At the PBE0-D3(BJ) level, gaseous ReBr6 (remark: spin-orbit coupling is treated only roughly) shows a Re-Br distance (centre to ligand) of 2.433 Å, an intrinsic atomic orbital charge on the central Re of 1.08 e and a Bader charge on the central Re of 1.78 e.
At the PBE0-D3(BJ) level, gaseous ReBr (remark: a ground state's spin is unsure) shows a Re-Br distance (centre to ligand) of 2.319 Å, an intrinsic atomic orbital charge on the central Re of 0.25 e and a Bader charge on the central Re of 0.39 e.